Calculated properties

Calculations on Rb2CeNp2S6 (C2/m) with r2SCAN+rVV10 yield a field gradient Vzz (Rb) of -4.98 ×10²¹ V/m², a field gradient's asymmetry (Rb) of 0.00, a quadrupole coupling size (Rb) of 16.1 MHz and a highest NQR line (Rb) of 8.04 MHz.
With DFT (r2SCAN), we obtain for Fe8Mn4GeSi3 (R-3m) a field gradient Vzz (Ge) of 3.04 ×10²¹ V/m², a field gradient's asymmetry (Ge) of 0.00, a quadrupole coupling size (Ge) of 14.4 MHz and a highest NQR line (Ge) of 2.40 MHz.
With DFT (r2SCAN), we obtain for TiP4O12 (C2/c) a field gradient Vzz (Ti) of -4.68 ×10²¹ V/m², a field gradient's asymmetry (Ti) of 0.40, a quadrupole coupling size (Ti) of 27.9 MHz and a highest NQR line (Ti) of 5.89 MHz.
Calculations on Zn3K2SiAs4 (C222) with DFT (r2SCAN) yield a field gradient Vzz (As) of 9.98 ×10²¹ V/m², a field gradient's asymmetry (As) of 0.37, a quadrupole coupling size (As) of 75.0 MHz and a highest NQR line (As) of 38.4 MHz.
Calculations on GaZnON (Pmc2_1) with DFT (r2SCAN) yield a field gradient Vzz (Zn) of -7.72 ×10²¹ V/m², a field gradient's asymmetry (Zn) of 0.94, a quadrupole coupling size (Zn) of 22.8 MHz, a highest NQR line (Zn) of 6.08 MHz, a field gradient Vzz (Ga) of -11.1 ×10²¹ V/m² and a field gradient's asymmetry (Ga) of 0.28.
Calculations on SnPt2Sc2 (P4/mbm) with DFT (r2SCAN) yield a field gradient Vzz (Sc) of 4.20 ×10²¹ V/m², a field gradient's asymmetry (Sc) of 0.28, a quadrupole coupling size (Sc) of 22.3 MHz, a highest NQR line (Sc) of 4.75 MHz, a field gradient Vzz (Sn) of 8.80 ×10²¹ V/m² and a field gradient's asymmetry (Sn) of 0.00.
With r2SCAN+rVV10, we obtain for Mg2CaSb2 (P-3m1) a field gradient Vzz (Ca) of 0.015 ×10²¹ V/m², a field gradient's asymmetry (Ca) of 0.00, a quadrupole coupling size (Ca) of 0.015 MHz, a highest NQR line (Ca) of 0.003 MHz, a field gradient Vzz (Mg) of 0.074 ×10²¹ V/m² and a field gradient's asymmetry (Mg) of 0.00.
With r2SCAN+U, we obtain for Cs3U2SCl10 (I4/mmm) a field gradient Vzz (S) of 3.59 ×10²¹ V/m², a field gradient's asymmetry (S) of 0.00, a quadrupole coupling size (S) of 6.02 MHz and a highest NQR line (S) of 3.01 MHz.